{"compound": "La2B3C2", "space_group": "P2/m, No. 10", "method": "r2SCAN", "shortest B–C distance [Å]": 1.44, "shortest La–C distance [Å]": 2.77}
{"compound": "Bi2Zr6Sb", "space_group": "P-62m, No. 189", "method": "r2SCAN", "intensity reflection coefficient at 450 nm [%]": 37, "intensity reflection coefficient at 550 nm [%]": 53, "intensity reflection coefficient at 633 nm [%]": 59, "intensity reflection coefficient at 650 nm [%]": 61}
{"compound": "Pt2Rh9Fe", "space_group": "P4/mmm, No. 123", "method": "r2SCAN", "B0 [GPa]": 266}
{"compound": "Ni6InSb", "space_group": "Pmm2", "method": "r2SCAN", "Sb NQCC (absolute value) [MHz]": 31.9, "highest Sb NQR frequency [MHz]": 8.67}